DFT results

gaseous WO2Cl2, name: dichlorodioxotungsten
functional: B2GP-PLYP-D3(BJ)//ωB97X-D3(BJ)
remark: not checked against measurements
adiabatic ionization energy: 11.71 eV
vertical electron affinity: 1.31 eV
adiabatic electron affinity: 1.99 eV
anion vertical detachment energy: 2.60 eV

gaseous CF3Br, name: bromotrifluoromethane
functional: CCSD(T)//ωB97X-D3(BJ)
remark: a structure keeps a stray imaginary mode
adiabatic ionization energy: 11.37 eV

gaseous SbCl2(OEt), name: dichloro(ethoxo)antimony
functional: B2GP-PLYP-D3(BJ)//ωB97X-D3(BJ)
remark: not checked against measurements; the ion is at best metastable
adiabatic ionization energy: 9.79 eV

gaseous AlH2(NH2), name: amidodihydridoaluminium
functional: ωB97M-V//ωB97X-D3(BJ)
remark: not checked against measurements
adiabatic ionization energy: 9.48 eV

gaseous MnO2, name: manganese dioxide
functional: r2SCAN-D4//ωB97X-D3(BJ)
remark: not checked against measurements; the double hybrid and the other functionals disagree; a ground state's spin is unsure
adiabatic ionization energy: 10.10 eV

gaseous SnCl3(NHMe), name: trichloro(methylamido)tin
functional: ωB97M-V//ωB97X-D3(BJ)
remark: not checked against measurements; the ion is at best metastable
adiabatic ionization energy: 8.84 eV

gaseous GaBr3, name: gallium tribromide
functional: r2SCAN-D4//ωB97X-D3(BJ)
remark: not checked against measurements
adiabatic ionization energy: 10.20 eV
vertical electron affinity: 0.82 eV
adiabatic electron affinity: 2.13 eV
anion vertical detachment energy: 3.21 eV

gaseous BMe2(NHMe), name: dimethyl(methylamino)borane
functional: r2SCAN-D4//ωB97X-D3(BJ)
remark: not checked against measurements
adiabatic ionization energy: 8.66 eV

gaseous TiClBr, name: bromochlorotitanium
functional: ωB97M-V//ωB97X-D3(BJ)
remark: not checked against measurements
adiabatic ionization energy: 8.12 eV
vertical electron affinity: 1.41 eV

gaseous WOF3(AsH3), name: (arsine)trifluorooxotungsten
functional: ωB97M-V//ωB97X-D3(BJ)
remark: not checked against measurements
adiabatic ionization energy: 7.62 eV

gaseous CoO(OH)2, name: dihydroxooxocobalt
functional: r2SCAN-D4//ωB97X-D3(BJ)
remark: not checked against measurements
adiabatic ionization energy (the cation is rearranged): 10.74 eV
vertical electron affinity: 1.63 eV
adiabatic electron affinity: 2.54 eV
anion vertical detachment energy: 3.44 eV

gaseous NH2CH2CH2CH2
functional: ωB97M-V//ωB97X-D3(BJ)
remark: not checked against measurements
adiabatic ionization energy (the cation is rearranged): 5.71 eV

gaseous WFCl, name: chlorofluorotungsten
functional: B2GP-PLYP-D3(BJ)//ωB97X-D3(BJ)
remark: not checked against measurements; a ground state's spin is unsure
adiabatic ionization energy: 8.29 eV
vertical electron affinity: 1.16 eV
adiabatic electron affinity: 1.54 eV
anion vertical detachment energy: 1.96 eV

gaseous Si(CH2tBu)Cl2, name: dichloro(neopentyl)silicon
functional: ωB97M-V//ωB97X-D3(BJ)
remark: not checked against measurements
adiabatic ionization energy: 6.73 eV

gaseous (CH3)2CHNHCHNC(CH3)2
functional: ωB97M-V//ωB97X-D3(BJ)
remark: not checked against measurements
adiabatic ionization energy: 5.21 eV

gaseous SbCl2(NH3), name: amminedichloroantimony
functional: ωB97M-V//ωB97X-D3(BJ)
remark: not checked against measurements
adiabatic ionization energy: 6.52 eV

gaseous WCl5(OiPr), name: pentachloro(isopropoxo)tungsten
functional: r2SCAN-D4//ωB97X-D3(BJ)
remark: not checked against measurements; the ion is at best metastable
adiabatic ionization energy: 9.44 eV

gaseous SiHFCl, name: chlorofluorosilyl radical
functional: CCSD(T)//ωB97X-D3(BJ)
adiabatic ionization energy: 8.01 eV
adiabatic electron affinity: 2.06 eV

gaseous Si(SiH3), name: (silyl)silicon
functional: PBE0-D3(BJ)//ωB97X-D3(BJ)
adiabatic ionization energy: 7.77 eV

gaseous GeF4, name: germanium tetrafluoride
functional: PBE0-D3(BJ)//ωB97X-D3(BJ)
remark: not checked against measurements
adiabatic ionization energy: 14.52 eV
vertical electron affinity: 0.32 eV
adiabatic electron affinity: 1.50 eV
anion vertical detachment energy: 3.68 eV

gaseous Rh(CO)(PH3), name: carbonyl(phosphine)rhodium
functional: ωB97M-V//ωB97X-D3(BJ)
remark: not checked against measurements; a ground state's spin is unsure
adiabatic ionization energy: 7.07 eV

gaseous Mn(MeCp)(CO)3, name: tricarbonyl(methylcyclopentadienyl)manganese
functional: PBE0-D3(BJ)//ωB97X-D3(BJ)
remark: the double hybrid and the other functionals disagree
adiabatic ionization energy: 7.49 eV

gaseous GeBrI3, name: bromotriiodogermane
functional: B2GP-PLYP-D3(BJ)//ωB97X-D3(BJ)
remark: not checked against measurements
adiabatic ionization energy (the cation is rearranged): 9.17 eV
adiabatic electron affinity: 2.53 eV

gaseous MoS3, name: molybdenum trisulfide
functional: B2GP-PLYP-D3(BJ)//ωB97X-D3(BJ)
remark: not checked against measurements; the double hybrid and the other functionals disagree
adiabatic ionization energy (the cation is rearranged): 9.44 eV